HISS run on Si3≡C• center with its central C replaced by B near the polar-face 4H-SiC/SiO₂ interface, at a depth of 1.0 Å in 4H-SiC, measured from interface 2 between its C face (0001̄) and SiO₂ (remark: one site in one model; shallow levels aren't counted) finished: equilibrium charge state for EF = E_VBM of 4H-SiC = 1 e, most stable charge state when EF lies at the CBM of 4H-SiC = -1 e